compound, space group, case, theory, density of states within about 0.4 eV of the Fermi level [states/eV per atom]
tetragonal Al5 Mo1 Ti2, "P4/mmm, No. 123", "neutral Mo vacancy, supercell of 32 atoms", DFT (r2SCAN), 0.574